Crystal & Space group & Functional & Remark & Electron effective mass [m0] \\
\hline
ordered In$_{0.5}$Ga$_{0.5}$F$_{3}$ & R$\bar{3}$, no. 148 & DFT (LDA) & - & 0.47 \\
KLaSn$_{2}$O$_{6}$ & Imm2, no. 44 & DFT-r2SCAN & - & 0.38 \\
CsRb2Na3Sb2 & R-3m & PBEsol+D3(BJ) & - & 0.11 \\
ordered BeSe$_{0.5}$Te$_{0.5}$ & I$\bar{4}$2d, no. 122 & DFT-r2SCAN & doubtful & 0.34 \\
Pb2InO3F & P4/nmm & optB86b-vdW & - & 0.53 \\
K$_{2}$MoOF$_{5}$ & I4mm, no. 107 & DFT-r2SCAN & doubtful & 6.46 \\
Cu$_{2}$TeF$_{6}$ & R$\bar{3}$, no. 148 & r2SCAN+D3(BJ) & - & 1.07 \\
AgAl$_{3}$P$_{2}$Se$_{2}$ & P$\bar{4}$m2, no. 115 & vdW-DF3-opt1 & - & 0.40 \\
YCd$_{2}$BiO$_{6}$ & R3, no. 146 & DFT-PBEsol & - & 0.25 \\
BaB$_{2}$HfO$_{6}$ & R$\bar{3}$, no. 148 & rev-vdW-DF2 & - & 1.22 \\
LiAg$_{3}$Sr$_{4}$As$_{4}$ & I$\bar{4}$2m, no. 121 & DFT-r2SCAN & - & 0.09 \\
ordered AlP$_{0.8}$Sb$_{0.2}$ & Cm, no. 8 & TASK & doubtful & 0.32 \\
PbSi4C5 & I-4 & DFT-PBEsol & - & 0.34 \\
Hf$_{4}$ZrS$_{6}$Se$_{4}$ & P3m1, no. 156 & rVV10 & - & 0.61 \\
SnSi$_{5}$C$_{6}$ & P3m1, no. 156 & mTASK & - & 0.46 \\
LaAgOSe & P4/nmm, no. 129 & DFT-HSE06 & - & 0.28 \\
Ga5P2As2Sb & R3m & DFT-HSE06 & - & 0.09 \\
Sr$_{2}$K$_{2}$AsPO$_{8}$ & Amm2, no. 38 & DFT-r2SCAN & - & 0.51 \\
LaAlS2 & P21/m & mTASK & - & 0.54 \\
Ba$_{2}$HfO$_{4}$ & Pbam, no. 55 & DFT-PBEsol & - & 0.55 \\
NaAsS2 & Cc & r2SCAN+D3(BJ) & - & 0.57 \\
Ba2SiS4 & P21/m & DFT-r2SCAN & - & 0.94 \\
AgCuAl$_{2}$Te$_{4}$ & I$\bar{4}$2m, no. 121 & DFT-r2SCAN & - & 0.14 \\
B2Al2NAsP2 & C2 & MS1 & - & 0.29 \\
CaSrSTe & R3m, no. 160 & DFT-PBEsol & - & 0.37 \\
In4GaSb5 & I-4 & mTASK & - & 0.02 \\
AlGaPSb & Pmc2$_{1}$, no. 26 & DFT-r2SCAN & - & 0.18 \\
AgCuAl$_{2}$Se$_{4}$ & I$\bar{4}$2m, no. 121 & r2SCAN+D3(BJ)-ATM & - & 0.16 \\
SrMg$_{2}$Se$_{3}$ & Immm, no. 71 & DFT-HSE06 & - & 0.17 \\
MgCd$_{2}$ZnSe$_{4}$ & P$\bar{4}$2m, no. 111 & DFT-HSE06 & - & 0.14 \\
Mg6SeSTe4 & C2/m & DFT-PBEsol & doubtful & 0.24 \\
Pb3Zn2Se2Te3 & R3m & DFT-PBEsol & doubtful: the gap is so narrow that the bands may be inverted & 0.40 \\